First-principles data

Compound	Symmetry	Case	Functional	Remark	Result
NaHS	P21/m	neutral H vacancy, 36-atom cell	HSE06 hybrid DFT	-	calculated widest band gap in the vicinity of the Fermi level 2.864 eV; calculated occupied-unoccupied gap 1.459 eV; M_tot per cell 1 μB; maximum site-projected spin moment 0.501 μB
lanthanum scandate	No. 11	-	DFT (PBE)	-	Debye temperature Θ_D from the average sound velocity 381.6 K
CoNiB2	No. 11	(001) slab, t_film = 16.0 Å	DFT (PBEsol)	-	electron work function 4.7 eV
Sr2MgReO6	No. 225	N-on-O substitution, 1 of 24 replaced	r2SCAN meta-GGA	doubtful: it includes the strain energy of another functional's geometry	substitution energy E_sub 3.0 eV
HfW2CrN2	P4mm	(110) surface, 8.6 Å film	DFT-LDA	doubtful	specific surface energy 2.3 J m⁻²
WMoSSe3	No. 156	-	DFT-LDA	-	calculated widest band gap in the vicinity of the Fermi level 0.715 eV; calculated occupied-unoccupied gap 0.715 eV
NaS	P31m	-	HSE06@PBE	-	calculated widest band gap in the vicinity of the Fermi level 1.913 eV; calculated occupied-unoccupied gap 1.913 eV
WMoSTe3	No. 156	neutral S vacancy, 24-atom supercell	HSE06@PBE	-	calculated widest band gap in the vicinity of the Fermi level 0.509 eV; calculated occupied-unoccupied gap 0.509 eV
Hf3ZrO8	Pmm2	V substituting for Hf (site 1 of 2), 1 in 6	DFT (PBE)	-	calculated widest band gap in the vicinity of the Fermi level 1.976 eV; calculated occupied-unoccupied gap 0.294 eV
Al3AsSb2	No. 156	(11-20) slab, t_film = 4.2 Å	DFT (PBE)	-	E_vac − E_CBM 3.5 eV
BaSrHf2O6	I-42m	(100) surface, 8.8 Å film	DFT (PBE)	-	E_vac − E_CBM 2.3 eV
Pb2Si4C5Ge	No. 8	-	PET-OMat-S (machine-learned potential)	-	bulk elastic modulus 130 GPa